Calculated properties

Task: estimate the r2SCAN meta-GGA result for CaPtZn (Pnma).
Answer: shear modulus 31 GPa and elastic modulus 83 GPa

Q: What does r2SCAN meta-GGA give for TaRhP (Pnma)?
A: The shear modulus is 82 GPa and the elastic modulus is 222 GPa.

Task: estimate the r2SCAN meta-GGA result for ErPd3Zn2 (No. 194).
Answer: shear modulus 35 GPa and elastic modulus 96 GPa

Task: estimate the r²SCAN+rVV10 result for Cu2CdGeTe2S2 (No. 5).
Answer: shear modulus 25 GPa and elastic modulus 67 GPa

Q: What does r²SCAN+rVV10 give for Sc6Rh7Al16 (Fm-3m)?
A: The shear modulus is 74 GPa and the elastic modulus is 189 GPa.

Task: estimate the r2SCAN meta-GGA result for Zr3ZnC (No. 63).
Answer: shear modulus 77 GPa and elastic modulus 192 GPa

Task: estimate the r2SCAN meta-GGA result for Hf3Co2Zn3 (P-62m).
Answer: shear modulus 44 GPa and elastic modulus 120 GPa

Task: estimate the r²SCAN+rVV10 result for ZrTeS (No. 156).
Answer: shear modulus 21 GPa and elastic modulus 51 GPa

Q: What does r2SCAN meta-GGA give for Th3Pd2Cu (No. 11)?
A: The shear modulus is 21 GPa and the elastic modulus is 60 GPa.

Q: What does r2SCAN meta-GGA give for Mn6Co5Ga (No. 156)?
A: The shear modulus is 98 GPa and the elastic modulus is 241 GPa.

Q: What does r2SCAN meta-GGA give for Pd3Bi2S2 (No. 199)?
A: The shear modulus is 16 GPa and the elastic modulus is 44 GPa.

Q: What does r²SCAN+U give for Cu16MgCd7O32 (No. 82)?
A: The shear modulus is 57 GPa and the elastic modulus is 152 GPa.

Q: What does r2SCAN meta-GGA give for MgZr2 (R-3m)?
A: The shear modulus is 45 GPa and the elastic modulus is 111 GPa.

Task: estimate the r²SCAN+rVV10 result for MnP-type PtGe (Pnma).
Answer: shear modulus 66 GPa and elastic modulus 175 GPa

Task: estimate the r2SCAN meta-GGA result for MgInCrO4 (Imma).
Answer: shear modulus 70 GPa and elastic modulus 184 GPa

Q: What does r²SCAN+rVV10 give for ScNiSn (No. 189)?
A: The shear modulus is 67 GPa and the elastic modulus is 169 GPa.